Simulation summary

trigonal AcNiIrO$_6$ (space group P312, trigonal) | HSE06 | sizes of the largest moments within atomic spheres (Ir): 1.17 μB | sizes of the largest moments within atomic spheres (Ni): 0.93 μB | sizes of the largest moments within atomic spheres (O): 0.23 μB
triclinic InPSe3S (space group P1) | r²SCAN+rVV10 | energy of formation: -0.4 eV per atom
tetragonal Hf$_2$TiGa (space group P4/mmm, tetragonal) | r2SCAN | states at the Fermi level: 0.74 per eV per atom
MgRu6P4 (space group P-6m2) | r2SCAN | bulk modulus: 246 GPa